The reaction O-SiPh(OMe)2* + H2O + H2O → O-SiPh(OH)(OMe)* + MeOH + H2O (co-reactant's ligand exchange; following O-H* + SiPh(OMe)3 → O-SiPh(OMe)2* + MeOH; the grafted Si is bonded to one O of the surface) on α-cristobalite SiO2(101) with 4.9 single silanols per nm² (1.63 nm² cell) was studied in ωB97M-V//r2SCAN+rVV10 (remark: r2SCAN+rVV10 missed its lab check on barriers; a higher saddle may lie on the way), where its activation energy from the adsorbed state equals 1.23 eV, its E_TS − E(separated reactants) equals -0.03 eV, its barrier for the back reaction of the adsorbed products equals 0.99 eV and its overall activation energy, largest rise from any state to a later one, with desorption included equals 1.34 eV.